Computed values

TiAl$_3$ [I4/mmm], bound Br–vacancy pair, with the vacancy on the Al site,, lowest-energy V_Al site, Br coordination: 4 Ti + 8 Al, incl. E$_f$(V_Al), μ_Br from HBr with H$_2$ released, μ_Al from pure Al | DFT-r2SCAN (remark: not checked against measurements) | energy of solution ΔE$_{sol}$ (ZPE not included) 2.52 eV | heat of solution with zero-point correction 2.52 eV
Ni$_3$Si [Pm-3m], Au-for-Si substitution (AuSi), chemical-potential range limited by precipitation of the pure elements or by vacancies forming spontaneously, without other compounds as competing phases | DFT-r2SCAN (remark: not checked against measurements) | Au impurity formation energy in the Ni-rich limit, referenced to bulk Au 1.37 eV | Au impurity formation energy in the Si-rich limit, referenced to bulk Au 3.11 eV